## Be–Cd pair (neutral atoms, isolated), lowest state found, referenced to the free atoms
scalar-relativistic CCSD(T) results
remark: not checked against measurements; less sure, as one determinant describes the pair poorly
two-body interaction energy at 0.7 Å separation: 157.7 eV
two-body interaction energy at 2.2 Å separation: 0.674 eV

## monoclinic hafnia [P2_1/c], V_{O}-H_{i}, -2 charge state, spin-1/2, at the O site with 4 Hf neighbors at an average distance of 2.20 Å, near-C1 symmetry
r2SCAN on HSE06 geometries results
N↑ − N↓ summed over all H atoms: 0.01 electrons
N↑ − N↓ summed over all Hf atoms: 0.69 electrons
N↑ − N↓ summed over all O atoms: 0.29 electrons

## α-quartz SiO2 [P3221], P on Si's site next to a vacancy of O, net spin 1 μB at charge +2 and 0 μB at charge +1, in a metastable form at charge +1
r²SCAN results
remark: from an extrapolated curve; such values missed their lab check
E(q = +2, R_eq of q = +1) − E(q = +2, R_eq of q = +2): 1.66 eV
electron–phonon coupling strength (Huang–Rhys factor) in charge state +2, from the geometry of charge state +1: 32

## Al0.25Ga0.75N(10-10) surface without adsorbates, reaction NH3(g) → NH2* + H* (dissociative adsorption; NH2 goes to the Ga atom and H to the N atom) at two bonded surface atoms (bare Ga and bare N), in-plane supercell area 1.29 nm²
rev-vdW-DF2//r2SCAN+rVV10 results
remark: r2SCAN+rVV10 missed its lab check on barriers; one random arrangement of the alloy; the adsorbed state is at another site
surface reaction barrier from the adsorbed reactant, E_act: 1.17 eV

## Si(110) surface with all other surface sites capped by H, reaction SiH3CH3(g) → SiH2CH3* + H* (dissociative adsorption) at two top atoms that surface each other across a trough (bare Si and bare Si), in-plane supercell area 1.25 nm²
r2SCAN+rVV10 results
d(Si–Si) at the TS (bond formed): 3.38 Å
transition-state interatomic distance of the H–Si bond made in the reaction: 1.72 Å
R(Si-H) in the transition-state geometry, bond broken: 1.62 Å
lower bound on the imaginary vibrational wavenumber of the transition state: 64 cm⁻¹

## vacuum-separated Hf0.5Zr0.5O2 (111) slab containing 5 cation planes and constructed from the nonpolar orthorhombic structure (space group Pbcn), Miller indices referred to a 4.9 × 5.7 × 5.2 Å cell, alternating Hf and Zr planes, 4 H2O adsorbed per 48 Å² cell on each surface
one-shot HSE06 on r2SCAN+rVV10 orbitals and geometries results
remark: this method missed its lab check; some molecules are loosely bound and turn easily; sensitive to the arrangement of H; the k-mesh can miss a band edge
IP (bulk VBM, higher-vacuum-level side): 8.14 eV
bulk-referenced ionization potential on the side with the lower vacuum level: 7.39 eV

## Hf0.5Zr0.5O2 in the tetragonal P42/nmc structure with Gd replacing 12.5% of the cations, charge-balanced by vacancies on 3.12% of the O sites, film constrained in plane to the (001) net of the polar phase, biaxially strained by +2%, own lowest-energy orientation, alloy modeled by one Hf14Zr14Gd4O62 SQS
r²SCAN results
remark: not checked against measurements; the tetragonal cell is distorted, and is tetragonal only on average
⟨ε_∞⟩: 4.71

## a free-standing (001) film of 3 cation layers cut from β (C2/m) Ga2O3, indexed on a 12.2 × 3.0 × 5.8 Å cell, bare
r2SCAN+rVV10 results
remark: not checked against measurements; it may have no barrier to the lower form; only metastable; the k-mesh can miss a band edge
EA (bulk band edge, higher-vacuum-level surface): 5.36 eV
electron affinity χ of the lower-E_vac face, referenced to the bulk conduction band minimum: 5.26 eV